Computed values

DFT (r2SCAN) gives BaPt4B [P6/mmm] an interband ε2 (3 eV) of 13 and an interband ε2 (5 eV) of 6.3. DFT (r2SCAN) gives MgNiRh2C [P4/mmm] an interband ε2 (0.5 eV) of 41, an interband ε2 (0.75 eV) of 49, an interband ε2 (1 eV) of 42, an interband ε2 (1.25 eV) of 44, an interband ε2 (1.5 eV) of 34 and an interband ε2 (2 eV) of 25. DFT (r2SCAN) predicts that Ca2Pt4AlGe3 [P-4m2] has an interband ε2 (3 eV) of 6.7 and an interband ε2 (5 eV) of 6.8. DFT (r2SCAN) gives Sr2Ag3Ga4Al [P-4m2] an interband ε2 (3 eV) of 9.1 and an interband ε2 (5 eV) of 4.5. DFT (r2SCAN) gives V5W6Mo [Immm] an interband ε2 (3 eV) of 20 and an interband ε2 (5 eV) of 24. DFT (r2SCAN) predicts that YPd6P4 [P-6m2] has an interband ε2 (3 eV) of 11 and an interband ε2 (5 eV) of 8.1. DFT (r2SCAN) gives CsCl-type LuCd an interband ε2 (0.5 eV) of 2.1, an interband ε2 (0.75 eV) of 1.7, an interband ε2 (1 eV) of 12, an interband ε2 (1.25 eV) of 23, an interband ε2 (1.5 eV) of 23 and an interband ε2 (2 eV) of 17. r2SCAN+U gives BaLa2Mn2O7 [I4/mmm] an interband ε2 (0.5 eV) of 3.3, an interband ε2 (0.75 eV) of 4.2, an interband ε2 (1 eV) of 2.4, an interband ε2 (1.25 eV) of 6.4, an interband ε2 (1.5 eV) of 5.7 and an interband ε2 (2 eV) of 1.9. DFT (r2SCAN) predicts that DyCo2Ge2 [I4/mmm] has an interband ε2 (3 eV) of 11 and an interband ε2 (5 eV) of 9.1. r2SCAN+rVV10 gives La2GeAs [Cmcm] an interband ε2 (3 eV) of 12 and an interband ε2 (5 eV) of 7.0. DFT (r2SCAN) predicts that YIr2Ge2 [P4/nmm] has an interband ε2 (3 eV) of 11 and an interband ε2 (5 eV) of 8.3. DFT (r2SCAN) predicts that BaPtAg2 [R3m] has an interband ε2 (0.5 eV) of 33, an interband ε2 (0.75 eV) of 24, an interband ε2 (1 eV) of 12, an interband ε2 (1.25 eV) of 9.4, an interband ε2 (1.5 eV) of 8.5 and an interband ε2 (2 eV) of 7.9.